Compound	Space group	Functional	Lowest q = 0 optical phonon frequency ν_opt (minus sign if imaginary) [cm^-1]
trigonal MgAgCl₃	#162	DFT (PBEsol)	33.92
CeNiSi	P63/mmc	PET-OMat-S (machine-learned potential)	62.08